According to r²SCAN+SOC, ordered Hf<sub>0.5</sub>Zr<sub>0.5</sub>C (110) (P4/mmm, no. 123) (7.0 Å thick film) has a surface energy per unit area of 1.82 J m-2.

At the DFT-r2SCAN level, a (001)-oriented surface of hessite (Ag<sub>2</sub>Te) (15.2 Å thick film) shows a surface energy per unit area of 0.42 J m-2.